DFT results

According to DD-r2SCAN, a nearest-neighbor O<sub>i</sub>–O<sub>i</sub> pair in beta-Si<sub>3</sub>N<sub>4</sub> (space group P6<sub>3</sub>/m) (total magnetization (μB): 0 for q = -2, 1 for q = -3, metastable minimum for q = -2) (remark: a lower electronic state was found; one charge is never the lowest (negative U); the pair isn't bound at some charges; from an extrapolated curve; such barriers missed their lab check, and real ones can be far lower) has a classical thermal barrier for electron capture from the 1D configuration-coordinate model, starting charge state -2 of 0.09 eV and a Marcus barrier height for electron trapping at the defect with charge -2 of 0.01 eV.